compound; space group; system; method; calculated min. direct gap [eV]
NaCl3; R-3m; -1% uniaxial strain along [1-100]; DSH; 5.521